DFT results

Task: estimate the rev-vdW-DF2 result for Rh(C2H4)2Cp adsorbed on Rh(111) precovered with 10.2 O per nm² (supercell area of 1.57 nm²).
Answer: max. Rh-C bond length (adsorbate) 2.30 Å and longest carbon-carbon bond length in the adsorbate 1.44 Å